Calculated properties

BaMnP(100) in P4/nmm, #129, t_film = 9.4 Å | DFT-HSE06 | calculated band gap: 0.0 eV